First-principles data

formula, case, method, remark, result
isolated system of one neutral tin atom and one neutral xenon atom, "lowest potential curve found, separated-atom asymptote set to zero", scalar-relativistic MP2, not checked against measurements, energy relative to the separated atoms at R = 0.8 Å 779.3 eV; energy relative to the separated atoms at R = 0.9 Å 497.4 eV; energy relative to the separated atoms at R = 1 Å 318.6 eV; energy relative to the separated atoms at R = 1.1 Å 207.9 eV; energy relative to the separated atoms at R = 1.2 Å 139.2 eV; energy relative to the separated atoms at R = 1.3 Å 95.42 eV
an isolated pair of neutral Fe and Ir atoms, "lowest electronic state found, relative to the separate atoms", scalar-relativistic Hartree-Fock, "not checked against measurements; lacks spin-orbit coupling, which matters here", energy relative to the separated atoms at R = 1 Å 143.8 eV; energy relative to the separated atoms at R = 1.1 Å 88.55 eV; energy relative to the separated atoms at R = 1.2 Å 55.49 eV; energy relative to the separated atoms at R = 1.3 Å 36.09 eV; energy relative to the separated atoms at R = 1.4 Å 24.71 eV; energy relative to the separated atoms at R = 1.5 Å 16.63 eV
isolated system of one neutral titanium atom and one neutral nickel atom, "lowest potential curve found, separated-atom asymptote set to zero", scalar-relativistic r2SCAN, not checked against measurements, energy relative to the separated atoms at R = 0.2 Å 11325.4 eV; energy relative to the separated atoms at R = 0.25 Å 6887.0 eV; energy relative to the separated atoms at R = 0.3 Å 4414.1 eV; energy relative to the separated atoms at R = 0.35 Å 2983.2 eV; energy relative to the separated atoms at R = 0.4 Å 2111.1 eV; energy relative to the separated atoms at R = 0.45 Å 1535.4 eV
an isolated pair of neutral Be and Ba atoms, "lowest electronic state found, relative to the separate atoms", scalar-relativistic PBE0, not checked against measurements, energy relative to the separated atoms at R = 0.125 Å 10144.6 eV; energy relative to the separated atoms at R = 0.15 Å 7407.3 eV; energy relative to the separated atoms at R = 0.2 Å 4333.9 eV; energy relative to the separated atoms at R = 0.25 Å 2709.6 eV; energy relative to the separated atoms at R = 0.3 Å 1791.4 eV; energy relative to the separated atoms at R = 0.35 Å 1248.7 eV